Simulation summary

formula	system	method	remark	principal ¹⁷O hyperfine value (smallest in size) [MHz]	principal ¹⁷O hyperfine value (middle in size) [MHz]	principal ¹⁷O hyperfine value (largest in size) [MHz]	core-polarization part of the isotropic ¹⁷O hyperfine coupling [MHz]
baddeleyite-type hafnium oxide	In–Si defect pair (In(Hf)–Si(Hf)), charge 0, spin 1/2, about C1 symmetry, nucleus: O with 1 Si at 1.73 Å and 1 Hf at 2.22 Å, with the most spin	HSE06	a lower, rearranged state exists	14.0	14.4	-236	71.3